| Compound | Symmetry | System | Method | Remark | Result |
|---|---|---|---|---|---|
| shorted capacitor of tetragonal (P42/nmc) Hf0.5Zr0.5O2 (100) between O-ended IrO2(100) electrodes | - | 8 cation planes thick, ordered alloy, clamped to the polar phase's lattice, pseudocubic indices, fourfold axis in the plane along the polar phase's long axis, rutile IrO2 strained to fit the film, abrupt single-domain model | TASK on r²SCAN+rVV10 geometries | not checked against measurements; an electrode reconstructed | out-of-plane electric field in the film (magnitude) 0.0 MV/cm |
| cassiterite (tin dioxide) | - | F_O–In_Sn, charge +1, spin 1/2, about Cs symmetry, nucleus: Sn with 6 O at 2.04 to 2.09 Å, 4.79 Å from the atom with the most spin, mean of 2 alike | PBEsol on HSE06 geometries | - | net spin on the atom (in its Voronoi cell) -0.001 electrons |
| HfZrO4 | Cmmm | Se on O's site, on the 4j site with 2 Hf + 1 Zr neighbours at a mean 2.10 Å | r²SCAN with HSE06 band edges | an unsure finite-size correction; the host's gap may be too narrow | transition level above valence band (+6/+4) 1.48 eV; transition level below conduction band (+6/+4) 3.82 eV |
| indium at the coincidence-lattice interface between Cu(111) and the C-terminated (-1-1-1) face of cubic 3C-SiC | - | one impurity atom per 0.72 nm², near-coincidence match of 13:9 surface cells, in-plane rotation 13.9°, misfit accommodated by straining SiC -1.4% and -1.4% | r2SCAN meta-GGA | not checked against measurements; an idealized interface, with no sites tried inside the SiC | free-surface segregation energy from a substitutional site in bulk Cu (negative if bound) (solute on the Cu fracture surface) -1.23 eV |
| CHC(O)CCHO* → CHCC(CH)O* + O* on Ir(100) | - | - | harmonic transition-state theory on r²SCAN+rVV10//rev-vdW-DF2 | the same calculation in rev-vdW-DF2 missed its lab check on barriers; the barrier may be too low, as DFT didn't follow the whole path | log10 of the forward rate constant in s⁻¹ (200 °C) 1.3; log10 of the forward rate constant in s⁻¹ (300 °C) 3.4; log10 of the forward rate constant in s⁻¹ (400 °C) 4.9; log10 of the backward rate constant in s⁻¹ (300 °C, per site at unit coverages) 4.5 |
| the aqueous cleavage of the Si-O bond of SiF3-OSn(OH)3 (a cluster model of a silicate of Sn) by OH⁻ | - | 3 further explicit waters, etchant at 1 mol/L, associative path | ωB97M-V/C-PCM//B3LYP-D4 | this method missed its lab check; the change with temperature is unreliable; the metal has fewer neighbors than in many solids, so may react far more easily than its film; the metal may hold too few waters; forms with a further bridge, which can be much lower, were left out | log10 of the Eyring rate per bond in s⁻¹ (80 °C, 1 mol/L of etchant) 6.7 |
| trigonal Al3 Ni2 | P-3m1, trigonal | vacancy-mediated migration of calcium, replacing nickel, with a nickel-site vacancy as its partner | r2SCAN meta-GGA | not checked against measurements; an upper bound; activation energies built on it missed their lab check | migration barrier (within the (001) plane) 3.62 eV; upper bound on the migration barrier (in all three dimensions) 3.91 eV; top of the highest hop in which the guest moves (above the lowest guest-vacancy pair) 3.20 eV |
| the reaction Ru(hfac)2(CO)2* + O* → Ru(hfac)2(CO)* + CO2* on Ru(0001) precovered with 5.0 O per nm² | - | 1.59 nm² cell, hfac: hexafluoroacetylacetonate | rev-vdW-DF2 | this method missed its lab check on clean surfaces' barriers; the barrier may be too high, as the path starts above the reactants' lowest state; a lower path, on which other bonds change too, may exist; the clean surface's cell may differ in width | energy of the transition state less that on the clean surface, both relative to the gas 1.63 eV |
| amorphous In-Ga-Zn-O (In:Ga:Zn = 2:1:3) | - | H atom (neighbours Zn at 1.75 Å (which has 3 O), In at 1.88 Å (4 O); nearest O at 2.90 and 2.90 Å) at interstitial H (charge -1; as H on metal; nearest metals Zn at 1.7 Å, In at 1.9 Å, Zn at 2.9 Å, Zn at 3.4 Å and Ga at 3.5 Å) | r2SCAN meta-GGA | such values missed their lab check, which had only other elements; a learned potential made the glass; usually not the lowest form at this charge; includes a lasting rearrangement of the glass | quadrupole coupling C_Q of ²H 0.060 MHz; field-gradient asymmetry η 0.21 |
| ordinary bond between two Si atoms near the boundary between SiO₂ and Si₀.₇₅Ge₀.₂₅(001) epitaxially strained to Si | - | 1.6 Å into the Si0.75Ge0.25 from interface 1, total charge 0, reaction: Si-Si + H2S → Si-SH + H-Si | RPBE + transition-state theory with a kT/h prefactor | one path at one site in one model; an end point may not be fully relaxed; more than one step, with one saddle converged; the products have a lower arrangement; not checked against measurements | log10 of the zero-point-corrected reverse rate per second (at 125 °C) 1.3; log10 of the zero-point-corrected reverse rate per second (at 400 °C) 6.3 |
| initially bare rutile GeO2(110), after replacing 5.6 O per nm² by 2 Cl each | - | 1.07 nm² cell | rev-vdW-DF2//r²SCAN+rVV10 | a rebuilt layer, which a real surface needn't reach; sensitive to the slab's thickness | shift of the vacuum level from the unmodified surface (against the potential deep in the slab) -0.71 eV |
| gas-phase NiCl₂ + (CH₃)₃CNH₂ ⟶ Ni((CH₃)₃CNH)Cl + HCl | - | - | collision-limit rate theory on ωB97M-V//ωB97X-D3(BJ) | this method missed its lab check on rates; no saddle was found, and the real rate may be far lower; the pair may be trapped as a complex | log10 of an upper bound on the reaction probability per collision (100 °C, high-pressure limit) -8.7; log10 of an upper bound on the reaction probability per collision (200 °C, high-pressure limit) -6.9; log10 of an upper bound on the reaction probability per collision (300 °C, high-pressure limit) -5.8; log10 of an upper bound on the reaction probability per collision (400 °C, high-pressure limit) -5.0 |
| GaN (gallium nitride) | - | Cd_Ga–Mg_Ga, spin-1/2 center with charge -1, near-Cs symmetry | PBEsol on HSE06 geometries | - | net spin on all the Cd atoms 0.05 electrons; net spin on all the Ga atoms 0.01 electrons; net spin on all the Mg atoms 0.00 electrons; net spin on all the N atoms 0.94 electrons |
| rutile (titanium dioxide) | - | Pt_Ti, charge +2, spin 1, about C1 symmetry, nucleus: O with 1 Pt at 1.91 Å and 2 Ti at 2.14 to 2.16 Å, with the most spin, mean of 2 alike | DD-PBE0 on HSE06 geometries | - | isotropic ¹⁷O hyperfine coupling a -15.5 MHz; axial ¹⁷O hyperfine coupling b (A∥ = a + 2b) -39.6 MHz; quadrupole coupling eQVzz/h of ¹⁷O 7.26 MHz; net spin on the atom (in its Voronoi cell) 0.501 electrons |
| cubic BN (boron nitride) | F-43m, cubic | interstitial gallium diffusion, path: the lowest for long-range travel, charge +1 | HSE06 hybrid DFT | a rival form or path lies close; not checked against measurements | migration volume (positive if pressure raises the barrier) 0.2 Å³; slope of the migration barrier with tensile biaxial strain in the (001) plane (minimum over orientations) -76 meV/%; slope of the migration barrier with tensile biaxial strain in the (001) plane (maximum over orientations) 112 meV/%; slope of the migration barrier with tensile strain under uniaxial stress along [110] (minimum over orientations) -308 meV/%; slope of the migration barrier with tensile strain under uniaxial stress along [110] (maximum over orientations) 250 meV/% |
| Pca21-phase Hf₀.₅Zr₀.₅O₂ doped with 6.25% Gd and 3.12% Ti (cation-site basis) and containing 1.56% compensating O vacancies (O-site basis) | - | zero external stress, random alloy modelled by one Zr₁₅Hf₁₄Gd₂TiO₆₃ SQS | HSE06 hybrid DFT | not checked against measurements | mean optical permittivity 4.52 |
| HfF4(-111) | - | reaction Hf* + 4 F* + Zn(C2H5)2(g) → Hf vacancy + HfF3(C2H5)(g) + ZnF(C2H5)(g) at a top Hf atom (originally bonded to 6 F), 1.78 nm² cell | RPBE//r²SCAN+rVV10 | r2SCAN+rVV10 missed its lab check on which materials etch | overall reaction energy per atom removed 2.19 eV |
| fluorine-terminated m-HfO₂(-111) with a F surface density of 18.3 nm⁻² | - | etch step *HfF4 + *O + HF(g) + HF(g) → *HfF4-F + *O-H + HF(g) (HF splitting its H-F bond over HfF4 and O, with a second HF as the proton's relay), seven-coordinate hafnium site, initial bond distances 1.96, 1.98, 2.22 Å to oxygen and 2.01, 2.05, 2.14, 2.34 Å to fluorine, 1.31 nm² cell | RPBE//r²SCAN+rVV10 | not checked against measurements; the product is barely a minimum; the surface is metastable, as it has a lower form | reaction energy (from the separated reactants to the adsorbed products, before desorption) 1.32 eV |
| orthorhombic Si₂N₂O (disilicon dinitride oxide) | Cmc2₁, orthorhombic | Cr_Si, charge 0, spin 1, about C1 symmetry, nucleus: Si with 1 O at 1.62 Å and 3 N at 1.72 Å, 3.06 Å from the atom with the most spin | r²SCAN on HSE06 geometries | - | net spin on the atom (in its Voronoi cell) 0.008 electrons |
| Hf₀.₅Zr₀.₅O₂ in the orthorhombic Pbcn structure | - | film constrained in plane to the (101) net of the polar phase, biaxially strained by +3%, own lowest-energy orientation, alloy modeled by one Hf₁₆Zr₁₆O₆₄ SQS | HSE06 on r²SCAN+rVV10 geometries | not checked against measurements | calculated band gap 6.32 eV |
| hydroxylated (101) surface of α-cristobalite SiO₂, 4.9 OH nm⁻², all single silanols | - | reaction O-SiMe(OMe)2* + O3 → O-Si(OMe)2(OOOMe)* (oxidant's insertion; following O-H* + SiMe(OMe)3 → O-SiMe(OMe)2* + MeOH; the grafted Si is bonded to one O of the surface), periodic surface cell, 1.63 nm² | r²SCAN+rVV10 | not checked against measurements | adsorption energy before reaction (negative if bound) -0.30 eV |
| free-standing (110)-cut membrane of rutile-structured GeO₂ (P42/mnm) comprising 6 cationic layers | - | bare 2×1 supercell of 36 Å² with 2 Y substituting for Ge and 1 O vacancy, dopants in cation layer 2 from the surface | r²SCAN+rVV10 | not checked against measurements | mean change on doping in the bond vectors of cation layer 1 (counted from the face near the dopants) 0.22 Å; mean change on doping in the bond vectors of cation layer 2 (counted from the face near the dopants) 1.01 Å; mean change on doping in the bond vectors of cation layer 3 (counted from the face near the dopants) 0.10 Å; mean change on doping in the bond vectors of cation layer 4 (counted from the face near the dopants) 0.02 Å; mean change on doping in the bond vectors of cation layer 5 (counted from the face near the dopants) 0.01 Å; mean change on doping in the bond vectors of cation layer 6 (counted from the face near the dopants) 0.01 Å |
| Pb-doped 4H-SiC (P6₃mc, 3.0×10²¹ cm⁻³, 6.25% of C sites substituted) | - | neutral dopant in a periodic supercell, hexagonal site with 4 Si neighbors, undoped r2SCAN lattice parameters, 3m site symmetry, without SOC | TASK on r²SCAN geometries | not checked against measurements; the structure may be peculiar to so small a cell; another form is close in energy, and other methods may prefer it; the doped cell is a semimetal | calculated mean energy of the lowest impurity band in the gap (above the valence band edge) 1.33 eV; calculated bottom of the lowest impurity band in the gap (above the valence band edge) 0.94 eV; calculated top of the lowest impurity band in the gap (above the valence band edge) 1.74 eV; filling of the lowest impurity band in the gap 100 %; share on Pb of the lowest impurity band in the gap 33 %; share on Pb's neighbors of the lowest impurity band in the gap 21 % |
| additional O atom in a-Ti₃₅Al₁₅N₅₀ | - | one model cell, bottleneck saddle of the easiest infinite path, saddle neighbours Al 1.75/1.81/1.93/2.18 Å, ZPE not included | RPBE on rescaled r²SCAN geometries | not checked against measurements; the glass itself settled at a saddle, which makes this unsure; one hop may have a higher saddle; for H in metallic glasses such barriers are mostly above the measured ones; a learned potential made the glass | activation energy of permeation (per atom, from triplet O2 gas) -1.75 eV; activation energy of diffusion 2.77 eV |